According to PBEsol on r²SCAN geometries, the γ-line for a rigid shift of 1/2[1-10] on the (110) plane of zinc(II) selenide in F-43m (remark: not checked against measurements) has an unstable stacking fault energy γ_usf with relaxation only normal to the slip plane of 954 mJ/m².